cubic GaCo (P2₁3) by DFT (PBEsol) => lowest optical phonon at the zone centre (negative if imaginary) 103.9 cm⁻¹
MoSi2-type Au₂Al (I4/mmm) by r2SCAN meta-GGA => lowest optical phonon at the zone centre (negative if imaginary) 86.25 cm⁻¹
tetragonal Li₄OBr₂ (I4/mmm), +2.25% uniaxial strain along [110], other dimensions held by r2SCAN meta-GGA => lowest optical phonon at the zone centre (negative if imaginary) 80.55 cm⁻¹
hexagonal SrLiP (P-6m2), +2.4% biaxial strain in the (11-20) plane by CHGNet 0.3.0 (machine-learned potential) => lowest optical phonon at the zone centre (negative if imaginary) 97.54 cm⁻¹
orthorhombic AuLaSe₂ (Pnnm), -4.5% biaxial strain in the (010) plane by HSE06 hybrid DFT => lowest optical phonon at the zone centre (negative if imaginary) 17.05 cm⁻¹
orthorhombic Sn₂Sc (Cmcm) by r2SCAN meta-GGA => lowest optical phonon at the zone centre (negative if imaginary) 58.27 cm⁻¹
CaFe2Al3 (P4/mmm) by DFT (PBEsol) (remark: doubtful: it relaxed to a cell whose proportions differ from the given one's by over 8%) => lowest optical phonon at the zone centre (negative if imaginary) 139.9 cm⁻¹
tetragonal MgTe (P4₂/mnm) by r2SCAN meta-GGA => lowest optical phonon at the zone centre (negative if imaginary) 15.15 cm⁻¹, mean electronic relative permittivity 4.745, long-wavelength refractive index (mean over directions) 2.178, birefringence (extraordinary less ordinary index) -0.002
monoclinic InSbSeTe₂ (C2/m), +3% uniaxial strain along [010] by rVV10 => lowest optical phonon at the zone centre (negative if imaginary) 37.72 cm⁻¹
rhombohedral In₂Sc₃Y₂N₇ (R3m) by HSE06 hybrid DFT => lowest optical phonon at the zone centre (negative if imaginary) 65.41 cm⁻¹
rhombohedral MoTa₄ (R-3m) by HSE03 => lowest optical phonon at the zone centre (negative if imaginary) 123.4 cm⁻¹
tetragonal NaScTe₂ (P-42₁m) by PET-OMAD-S (machine-learned potential) => lowest optical phonon at the zone centre (negative if imaginary) -57.62 cm⁻¹
α-quartz SiO₂ (P3₂21), +4.5% shear strain between [1-100] and [0001] by non-SCC DFTB (tight binding) => lowest optical phonon at the zone centre (negative if imaginary) 96.36 cm⁻¹
rhombohedral Al₅AsSb₄ (R3m) by PET-MAD-S 1.6 (machine-learned potential) => lowest optical phonon at the zone centre (negative if imaginary) 38.36 cm⁻¹
orthorhombic In₂Ca₃Ge (Cmmm) by DFT (PBEsol) => lowest optical phonon at the zone centre (negative if imaginary) 48.96 cm⁻¹
tetragonal HgLi₂Br₄ (I-42m), at 1 GPa by r²SCAN+D4 => lowest optical phonon at the zone centre (negative if imaginary) 42.96 cm⁻¹, mean electronic relative permittivity 3.538, long-wavelength refractive index (mean over directions) 1.881, birefringence (extraordinary less ordinary index) -0.021
Hf3TiPd2 (P4mm), -2.4% biaxial strain in the (001) plane, other dimensions held by DFT (PBEsol) => lowest optical phonon at the zone centre (negative if imaginary) 72.86 cm⁻¹
NbZrTa2Si2 (Fmm2) by DFT (PBEsol) => lowest optical phonon at the zone centre (negative if imaginary) 115.2 cm⁻¹, electron-phonon coupling constant λ 0.431, electrons' mean free path at 300 K 4.564 nm
orthorhombic AlGaCuAu (Cmme) by PET-OMat-S (machine-learned potential) => lowest optical phonon at the zone centre (negative if imaginary) 41.16 cm⁻¹
Rh2O3(II)-type Ga₂O₃, +1% uniaxial strain along [001] by HSE06 hybrid DFT => lowest optical phonon at the zone centre (negative if imaginary) 137.4 cm⁻¹
rhombohedral Al₂Ga₃P₂Sb₃ (R3m), +1% biaxial strain in the (0001) plane by HSE06 hybrid DFT => lowest optical phonon at the zone centre (negative if imaginary) 39.01 cm⁻¹
tetragonal ZrGeO₄ (I4₁/a), +1.6% biaxial strain in the (100) plane, other dimensions held by DFT (PBEsol) => lowest optical phonon at the zone centre (negative if imaginary) 156.6 cm⁻¹
tetragonal Sn₂YMg (P4/mmm) by HSEsol => lowest optical phonon at the zone centre (negative if imaginary) 87.47 cm⁻¹
GaAl5N6 (P3m1), -3% uniaxial strain along [0001] by r2SCAN meta-GGA => lowest optical phonon at the zone centre (negative if imaginary) 100.5 cm⁻¹, mean lattice thermal conductivity at 300 K 148.3 W/(m K), lattice thermal conductivity across the c axis at 300 K 189.5 W/(m K), mean lattice thermal conductivity at 300 K with a single isotope of each element 153.7 W/(m K)